Q: What does PBEsol give for CoFeB (Fmmm)?
A: The unit-cell edge length a is 4.142 Å, the b is 6.967 Å, the lattice parameter c is 7.154 Å, the density is 8.082 g/cm3, the average nearest-neighbour interatomic distance is 2.112 Å and the closest atom–atom distance is 2.071 Å.

Task: estimate the PBEsol result for CuCa$_{2}$Ge (Amm2).
Answer: unit-cell edge length a 4.295 Å, b 4.466 Å and lattice parameter c 10.04 Å

Task: estimate the PBEsol result for MnFe (Pm$\bar{3}$m).
Answer: unit-cell edge length a 2.773 Å

Q: What does PBEsol give for ordered Ta$_{0.5}$Nb$_{0.5}$Al$_{3}$ (C2/m)?
A: The unit-cell edge length a is 9.361 Å, the b is 3.830 Å, the lattice parameter c is 7.660 Å, the density is 5.776 g/cm3, the average nearest-neighbour interatomic distance is 2.706 Å and the β (conventional cell) is 114.2 degrees.

Task: estimate the PBEsol result for an As$_\text{P}$ center in zinc-blende gallium monophosphide (F$\bar{4}$3m) (1 in every 16 substituted).
Answer: unit-cell edge length a 5.449 Å, mean dopant-site bond length (CN = 4) 2.424 Å and atomic volume change ΔΩ/Ω$_{0}$ 0.743 %

Q: What does rev-vdW-DF2 give for PbGePBr (Pmn21)?
A: The unit-cell edge length a is 3.869 Å, the b is 11.44 Å and the lattice parameter c is 4.613 Å.

Task: estimate the PBE+D3(BJ) result for a Bi$_\text{Zn}$ center in zinc silicon nitride (R3m) (1 in every 7 substituted).
Answer: unit-cell edge length a 3.074 Å, lattice parameter c 16.19 Å, mean dopant-site bond length (CN = 4) 2.258 Å and atomic volume change ΔΩ/Ω$_{0}$ 5.011 %

Task: estimate the PBEsol result for a sheet of Bi2Te3.
Answer: unit-cell edge length a 4.337 Å and thickness d from the bottommost to the topmost atom 7.507 Å